DFT results

LDA predicts that a neutral nitrogen vacancy (site 2 of 4) in GeSi$_{2}$N$_{4}$ [P2$_{1}$/m] (pure-element reservoirs, 28-atom supercell) has a formation energy of 3.98 eV.
PBEsol gives a neutral arsenic vacancy (site 3 of 4) in ordered InP$_{0.2}$As$_{0.8}$ [Cm] (pure-element reservoirs, 30-atom supercell) (remark: doubtful) a formation energy of 2.24 eV.
PBE+D3(BJ) predicts that a neutral tin vacancy (site 1 of 2) in a sheet of Sn$_{3}$PbO$_{4}$ (pure-element reservoirs, 32-atom supercell) (remark: doubtful: it includes the strain energy of another functional's geometry) has a formation energy of 3.36 eV.
WC gives a neutral indium vacancy (site 1 of 2) in InGa$_{2}$N$_{3}$ [P3m1] (pure-element reservoirs, 36-atom supercell) (remark: doubtful: it includes the strain energy of another functional's geometry) a formation energy of 6.64 eV.
SevenNet-0 (machine-learned potential) predicts that neutral germanium on the silicon site (site 1 of 7) in ordered Ge$_{0.125}$Si$_{0.875}$ [Pm] (supercell of 32 atoms, under germanium-rich conditions) has a formation energy of -0.03 eV.
rev-vdW-DF2 predicts that a neutral hydrogen interstitial in ZrN [I4/mmm] (-0.75% biaxial (001) strain, 32-atom supercell, Zr-rich conditions) (remark: doubtful: it includes the strain energy of another functional's geometry) has a formation energy of 1.44 eV.
PET-OMat-S (machine-learned potential) gives a neutral strontium vacancy in SrZn$_{2}$P$_{2}$ [P$\bar{3}$m1] (pure-element reservoirs, 30-atom supercell) a formation energy of 3.96 eV.
MACE-MPA-0 (machine-learned potential) predicts that a neutral tantalum vacancy in Ta$_{6}$CN$_{2}$ [P$\bar{3}$1m] (pure-element reservoirs, 27-atom supercell) has a formation energy of 2.99 eV.